Simulation summary

## antipolar orthorhombic (Pbca) Hf0.5Zr0.5O2 with Sc on 6.25% of the cation sites and P on 6.25% of the cation sites, stress-free, one quasi-random Hf14Zr14Sc2P2O64 cell
r²SCAN+rVV10 results
mean atomic charge of Sc from Bader analysis: 2.13 e
mean atomic charge of Hf from Bader analysis: 2.73 e
mean atomic charge of Zr from Bader analysis: 2.69 e
mean atomic charge of P from Bader analysis: 3.84 e
mean atomic charge of O from Bader analysis: -1.37 e

## amorphous In-Ga oxide (In:Ga = 3:1), In atom (bonded to 6 O; 3.59 Å from the defect) at an O vacancy with one H 2.3 Å away (charge -1; as H on metal; the missing O was bonded to 4 In; the metals nearest to the vacant site are Ga at 1.6 Å, In at 2.2 Å, In at 2.3 Å, In at 2.6 Å and In at 3.7 Å)
HSE06 on r²SCAN geometries results
remark: such values missed their lab check, which had only other elements; a learned potential made the glass; it may ionize in a larger cell; metals trap two of the electrons, and in HSE06 such forms are almost never as stable as charge +1
nuclear quadrupole interaction constant C_Q(¹¹⁵In): 284 MHz

## the second transition state in the aqueous cleavage of the Si-N bond of SiF3-NHBH2 (a cluster model of SiBN) by water (helped by H3PO4), 3 further explicit waters, etchant at 1 mol/L, associative path; at this point: H transfer
B3LYP-D4/C-PCM results
distance between the central Si and the leaving N: 1.745 angstrom
absolute value of the imaginary frequency: 462 cm-1

## amorphous mixed oxide of indium, gallium and zinc in the atomic proportions 3:2:1, Zn atom (neighbours O at 1.97, 2.04, 2.09 and 2.25 Å; H at 1.73 Å; nearest metal Zn at 3.16 Å; 1.73 Å from the defect) at interstitial H (charge -1; as H on metal; nearest metals Zn at 1.7 Å, In at 2.0 Å, Ga at 3.0 Å, In at 3.3 Å and Zn at 3.4 Å)
r²SCAN ΔSCF results
remark: not checked against measurements; a learned potential made the glass; usually not the lowest form at this charge; includes a lasting rearrangement of the glass; without the cell's charged background, about 0.2 eV higher per unit of positive charge
Zn 2p core-level binding energy shift relative to the Zn average in the defect-free film: -0.20 eV